Calculated properties

When the (411) face of tetragonal Mn8Rh in I4/mmm, tetragonal is calculated with r2SCAN meta-GGA, the surface energy is 1.94 J/m².

We ran r2SCAN+U with independent particles and HSE06's gap, at long wavelengths on NdCu3Fe4O12 in Im-3 (gap: HSE06, wavelength: 589, thickness: 50) and found that its static refractive index in the independent-particle approximation is 2.84 and its Δn(ω→0) in the IPA is 0.000.

We ran HSE06 hybrid DFT on monoclinic Na2MgGeO4 in Pc, monoclinic and found that its calculated bandgap is 5.14 eV.

We ran HSE06, on the structure from r2SCAN+U on InV3O8 in P1 and found that its ion-clamped dielectric constant is 4.96.

When orthorhombic Hg2CdSe2S in Cmc2_1, orthorhombic is calculated with HSE06 hybrid DFT, the calculated minimum direct band gap is 0.62 eV.

When rhombohedral Sb10Te3 in R-3m, rhombohedral is calculated with r2SCAN meta-GGA, the energy width of the hyperbolic regime is 0.00 eV, the CIELAB chroma is 2, the lightness in CIE L*a*b* colour space is 88, the colour coordinate a* is 0.00, the CIELAB b* is -2 and the planar-surface αs is 31 %.

We ran r2SCAN+U on cubic Mg3NiO4 in Pm-3m, cubic and found that its Λ50 (r2SCAN+U phonon BTE, 300 K) is 197.4 nm, its four-phonon scattering fraction for heat-carrying modes at 300 K from the Boltzmann transport equation with r2SCAN+U is 5.8 % and its enhancement of lattice thermal conductivity by isotopic purification at 300 K (r2SCAN+U) is 5.51 %.

When hübnerite (MnWO4) is calculated with derived from displacements and Berry phases for the dielectric response (r2SCAN+U+rVV10), the wavenumber of the lowest infrared-active vibration is 150 cm-1.

When tetragonal NbO(AsO4) in P4/n, tetragonal is calculated with HSE06 hybrid DFT, the calculated minimum direct band gap is 4.97 eV and the calculated E_gap with SO coupling is 4.74 eV.

When Sn2SeBr2 in R-3m (start: r²SCAN) is calculated with GW (G0W0@r2SCAN), the calculated bandgap is 1.52 eV.

We ran r2SCAN meta-GGA on orthorhombic Cu2MnS3 in Fdd2, orthorhombic and found that its shear modulus is 19 GPa and its modulus of elasticity is 52 GPa.

When CuMg(SO4)2 in P21/c is calculated with Boltzmann equation in r2SCAN+U, the relative contribution of phonon coherences to the lattice thermal conductivity at 300 K (BTE, r2SCAN+U) is 10.14 % and the average frequency-normalised phonon broadening at 300 K from r2SCAN+U Boltzmann transport calculations is 2.00 %.

When orthorhombic Ti2Pd3 in Cmcm, orthorhombic is calculated with DFT (PBEsol), the shear modulus is 47 GPa and the modulus of elasticity is 130 GPa.

We ran r2SCAN+D4 on rhombohedral SmBiTe3 in R3m, rhombohedral and found that its κL along the highest-κ direction at 300 K (r2SCAN, BTE) is 2.49 W m-1 K-1.

When hexagonal Ba2Mn2Bi2O in P6_3/mmc, hexagonal is calculated with r2SCAN meta-GGA, the shear modulus is 26 GPa and the modulus of elasticity is 65 GPa.

When YAuIn2 in Cmcm is calculated with r2SCAN meta-GGA, the volume per atom is 22.9 A^3/atom.